Compound & Symmetry & Method & Orbital-resolved DOS at E_F for Ba 5d (eV⁻¹ per Ba atom) & Orbital-resolved DOS at E_F for Ni 3d (eV⁻¹ per Ni atom) & Orbital-resolved DOS at E_F for Sn 5s (eV⁻¹ per Sn atom) & Orbital-resolved DOS at E_F for Sn 5p (eV⁻¹ per Sn atom) \\
\hline
BaNiSn3 & No. 31 & r²SCAN & 0.19 & 0.22 & 0.044 & 0.26 \\